Simulation summary

| Compound | Symmetry | System | Theory | Remark | Result |
|---|---|---|---|---|---|
| ZrTi4N5 | R-3m, rhombohedral | biaxially strained by -0.8% in the (0001) plane | LDA | - | density of states within about 0.2 eV of the Fermi level 0.391 states/eV per atom; energy relative to the unstrained cell 2.164 meV/atom; mean in-plane stress, positive in tension -4.465 GPa |
| cobalt aluminide (CoAl) | P2_13, cubic | [110], [001] shear strain component = +3.6% | PBEsol | - | density of states within about 0.2 eV of the Fermi level 0.781 states/eV per atom; energy relative to the unstrained cell 4.123 meV/atom; shear stress 3.069 GPa |
| InGaNAs | P3m1 | +2.4% biaxial strain in the (0001) plane, other dimensions held | PBEsol | - | density of states within about 0.2 eV of the Fermi level 0.309 states/eV per atom; mean Fermi velocity 4.043 10⁵ m/s; mean in-plane stress, positive in tension 2.938 GPa |
| Ta | Im-3m | - | PBE | - | density of states within about 0.2 eV of the Fermi level 1.306 states/eV per atom; mean Fermi velocity 6.105 10⁵ m/s |
| WNi | P4/mmm, tetragonal | biaxially strained by -1.2% in the (001) plane | PBE | doubtful: the average over energy may be far from the value at the Fermi level itself, and can even change the other way | density of states within about 0.2 eV of the Fermi level 0.973 states/eV per atom |
| delafossite copper scandium oxide | R-3m, rhombohedral | at 6 GPa | LAK | - | density of states within about 0.2 eV of the Fermi level 0.958 states/eV per atom; mean Fermi velocity 1.536 10⁵ m/s |
| Ca2LaCP | P4mm, tetragonal | at 2 GPa | PBEsol+SOC | - | density of states within about 0.2 eV of the Fermi level 0.107 states/eV per atom |
| hcp Ru | P63/mmc | at 4 GPa | PBEsol+SOC | - | density of states within about 0.2 eV of the Fermi level 0.757 states/eV per atom; mean Fermi velocity 7.084 10⁵ m/s |
| LiLaCdP2 | Pmmm, orthorhombic | at 10 GPa | PBEsol | - | density of states within about 0.2 eV of the Fermi level 0.206 states/eV per atom |
| Ru2SiO | P-6m2, hexagonal | - | PBEsol | - | density of states within about 0.2 eV of the Fermi level 0.949 states/eV per atom |
| gold (Au) | - | - | RPBE | - | density of states within about 0.2 eV of the Fermi level 0.291 states/eV per atom; mean Fermi velocity 13.54 10⁵ m/s |
| Co2NiSi6 | I4/mmm, tetragonal | biaxially strained by +1.2% in the (001) plane | PBE | - | density of states within about 0.2 eV of the Fermi level 0.254 states/eV per atom; energy relative to the unstrained cell 2.514 meV/atom; mean in-plane stress, positive in tension 2.376 GPa |
| Y3AlN4 | R-3m, rhombohedral | lattice fixed to that of Sc3AlN4 | LDA | doubtful | density of states within about 0.2 eV of the Fermi level 0.028 states/eV per atom |
| VW2N3 | Amm2, orthorhombic | - | PBE | - | density of states within about 0.2 eV of the Fermi level 0.516 states/eV per atom |
| InAgTe2 | P-421m | - | PBEsol+SOC | doubtful | density of states within about 0.2 eV of the Fermi level 0.254 states/eV per atom |
| CoCuAl | P3m1, trigonal | - | PBEsol | - | density of states within about 0.2 eV of the Fermi level 0.872 states/eV per atom; mean Fermi velocity 2.539 10⁵ m/s; spin polarisation near the Fermi level -52.73 % |